First-principles data

formula	space group	functional	atomic volume [Å^3/atom]
SnBiSbTe$_{4}$	P2	r²SCAN	35.7
2H-tin disulfide	-	PBE+D3	23.2
Ba$_{5}$SrGaBiO$_{2}$	Pmm2	GGA-PBE	32.0
SnSiO$_{4}$	Pmmm	GGA-PBEsol	10.1
YScAl$_{4}$N$_{6}$ (yttrium scandium aluminum nitride)	Pm	r²SCAN	10.6
Ta$_{3}$MoW$_{2}$N$_{6}$ (tantalum molybdenum tungsten nitride)	P3	PET-OMat-S (machine-learned potential)	11.2
ZrNbC$_{2}$ (zirconium niobium carbide)	R-3m	GGA-PBEsol	11.8
AgAlCl4	C2/m	PET-OMat-S+D3(BJ) (machine-learned potential)	22.4
InAl2PAs2	Imm2	GGA-PBE	24.4
ZrSnSe$_{4}$ (zirconium tin selenide)	P2/m	PBE+D3(BJ)	25.0
Cd$_{2}$PCl	P3m1	GGA-PBEsol	27.2
Ga2AsBi	R3m	PET-OMat-S (machine-learned potential)	28.7